DFT results

compound, space group, case, theory, mean electron mass [electron masses]
Cd2 Ge1 P4 Si1, I-4, -, r2SCAN, 0.26
Br6 Sr1 Th1, Pmma, "freestanding sheet, 2L", HISS, 1.03